LAK ΔSCF on r2SCAN geometries gives a metal with a share of the trapped electrons at interstitial H (charge -1; with two electrons trapped on metals) in a-InGaO (In:Ga = 1:5) (remark: not checked against measurements; a learned potential made the glass; some sites may ionize in a larger cell; most sites include a lasting rearrangement of the glass; most sites are probably less stable than at charge +1) a 1-standard-deviation spread of the In 3d XPS chemical shift over the 23 sites at which that atom is indium of 0.20 eV.